Computed values

r²SCAN gives Ti₂RuO [#63] (remark: the magnetic order is undecided) a largest atomic moment of 0.23 μB, a magnetisation of 0.00 T, a size of the spin polarisation at Fermi level of 0.00 % and a lead of parallel spins over the best other order of -1.8 meV per magnetic atom.
r2SCAN+U+rVV10 gives VSeF₂ [#139] a largest atomic moment of 1.53 μB, a magnetisation of 0.00 T and a lead of parallel spins over the best other order of -24 meV per magnetic atom.
r²SCAN predicts that V₂CoH₆ [#139] has a largest atomic moment of 1.35 μB, a magnetisation of 0.00 T, a size of the spin polarisation at Fermi level of 0.00 % and a lead of parallel spins over the best other order of -121 meV per magnetic atom.
r²SCAN predicts that K₃Ta₂TcO₈F [#63] has a largest atomic moment of 1.41 μB, a magnetisation of 0.00 T and a lead of parallel spins over the best other order of -72 meV per magnetic atom.